First-principles data

As₂SSe₂ (P1̄, no. 2), neutral S antisite on the As site (next to 3 Se), 50-atom supercell, referenced to the pure elements by HSE06+D3(BJ) (remark: doubtful: it includes the strain energy of another functional's geometry) -> formation energy 0.81 eV